Computed values

Q: What does WC give for ordered CuS0.5Se0.5 (space group P-6m2, hexagonal) (external pressure of 6 GPa)?
A: The calculated E_g is 0.0 eV.